r²SCAN on r²SCAN+rVV10 geometries predicts that the adsorbed product of the step WF5* → WF4* + F* (earlier: WF6 dissociates at its bond to F) on bare α-Al2O3(0001) (coverage 0.73 per nm²) (remark: the product may have lower forms) has a shift of the vacuum level by the adsorbate (relative to the adsorbate-free surface) of 1.45 eV.

r²SCAN on r²SCAN+rVV10 geometries gives the adsorbed product of the step O-H* + AlMe3 → O-AlMe2* + CH4 on surface-hydroxylated m-HfO2(-111) (2.3 OH_t and 2.3 OH_br per nm²) (coverage 0.76 per nm²) (remark: the product may have lower forms) a shift of the vacuum level by the adsorbate (relative to the adsorbate-free surface) of 0.03 eV.

r²SCAN on r²SCAN+rVV10 geometries predicts that intact adsorbed N2H4 on clean monoclinic ZrO2(-111) surface (coverage 0.75 per nm²) has a shift of the vacuum level by the adsorbate (relative to the adsorbate-free surface) of -0.90 eV.

r²SCAN on r²SCAN+rVV10 geometries predicts that intact adsorbed SiHCl3 on OH-terminated anatase TiO2(001) (4.7 terminal OH nm⁻²) (coverage 0.78 per nm²) (remark: the real surface's full reconstruction is left out) has a shift of the vacuum level by the adsorbate (relative to the adsorbate-free surface) of 0.08 eV.